Holes in rhombohedral LuBiO2 [R-3m] was studied in HSE06+SOC, where its thermoelectric power (TEP) at 600 K with doping of 1e+18 per cubic centimetre equals -1 μV K⁻¹, its thermoelectric power (TEP) at 600 K with doping of 1e+19 per cubic centimetre equals -1 μV K⁻¹, its thermoelectric power (TEP) at 600 K with doping of 1e+20 per cubic centimetre equals -1 μV K⁻¹ and its thermoelectric power (TEP) at 600 K with doping of 1e+21 per cubic centimetre equals -2 μV K⁻¹.